Computed values

ScBO3(10-11) covered by TbMg(111) by r2SCAN+rVV10 → minimum atom–atom distance between film and substrate 2.12 Å, dipole potential step across the interface 0.43 eV
Ti2AlC(0001)/CaSO4(001) interface by r2SCAN+rVV10 with HSE06 band edges (remark: this method failed a lab check: a barrier's change between two metals on one substrate) → φBn 2.06 eV, φBp 6.16 eV
interstitial Cl at the Al0.5Ga0.5As/GaAs(001) interface, incorporated dose: 1.56x10^14 at/cm2 by HSE06 → interface segregation energy with respect to a bulk-like site in Al0.5Ga0.5As -0.03 eV, change in band lineup (Al0.5Ga0.5As minus GaAs) 0.06 eV
Ca2GeO4(100) covered by A15 W(110) by r2SCAN+rVV10 → minimum atom–atom distance between film and substrate 1.87 Å, dipole potential step across the interface 3.00 eV
Nb2O5(001) covered by NiAl(110) by r2SCAN+rVV10 (remark: this method failed a lab check: work of separation) → interfacial work of separation 1.01 J/m²
Ba4Sb2O(001) covered by Hf(0001) by r2SCAN+rVV10 → minimum atom–atom distance between film and substrate 2.97 Å, dipole potential step across the interface 2.25 eV
FeGe/In2AsP(001) stack by r2SCAN with HSE06 band edges (remark: this method failed a lab check: a barrier's change between two contacts on one III–V crystal; this method failed a lab check: a barrier's change between two nitrides or other such compounds on Si or Ge) → φBn 0.13 eV, φBp 0.62 eV
β-AlGaO3/β-AlIn0.25Ga0.75O3 heterostructure, (010) orientation, at the in-plane lattice constant of β-AlGaO3 by a dielectric-dependent hybrid + SOC (remark: this method failed a lab check: barrier for holes) → valence band offset Ev(β-AlGaO3) − Ev(β-AlIn0.25Ga0.75O3) 0.061 eV